Simulation summary

Crystal; Space group; Functional; Result
Ba8Zn; Fmmm; r2SCAN; "number of electrons in occupied 5p states per Ba atom 6.0; DOS-weighted average of E − E_F over occupied Ba 5p states -14.77 eV; number of electrons in occupied 3d states per Zn atom 10; DOS-weighted average of E − E_F over occupied Zn 3d states -7.12 eV"
hexagonal Ca1 Ga9 Mn2; P6/mmm; r2SCAN; "number of electrons in occupied 3d states per Mn atom 5.9; DOS-weighted average of E − E_F over occupied Mn 3d states -2.10 eV; number of electrons in occupied 4s states per Ga atom 1.1; DOS-weighted average of E − E_F over occupied Ga 4s states -6.06 eV; number of electrons in occupied 4p states per Ga atom 2.1; DOS-weighted average of E − E_F over occupied Ga 4p states -3.58 eV"